According to PBEsol+DMFT, O1-NiO2 has a largest persistent d-electron local moment in the paramagnet of 0.025 Bohr magnetons and a largest instantaneous d-shell moment m_inst of 1.196 Bohr magnetons.
At the PBEsol+DMFT level, a Mn_In× center in MnRh2In (P4/mmm, tetragonal) (32-atom supercell at -1% (001) epitaxial strain) shows a largest persistent d-electron local moment in the paramagnet of 3.980 Bohr magnetons and a largest instantaneous d-shell moment m_inst of 4.079 Bohr magnetons.
According to PBEsol+DMFT, a V_Rh× center in AgRhF5 (C2/c, monoclinic) (simulation box of 28 atoms) has a largest persistent d-electron local moment in the paramagnet of 0.884 Bohr magnetons and a largest instantaneous d-shell moment m_inst of 1.367 Bohr magnetons.
According to PBEsol+DMFT, Zr3Cr8Al (P3m1, trigonal) has a largest persistent d-electron local moment in the paramagnet of 0.294 Bohr magnetons and a largest instantaneous d-shell moment m_inst of 2.076 Bohr magnetons.